We ran r2SCAN on a film with its surfaces parallel to the (11-20) planes of VB2 (~8 Å thick, outermost V replaced by Ta) and found that its work function φ is 4.54 eV.
When a free-standing 2D crystal of ordered W0.5Mo0.5SSe (Pm) (1 monolayer) is calculated with r²SCAN+D3(BJ), the heat of formation is -0.76 eV per atom.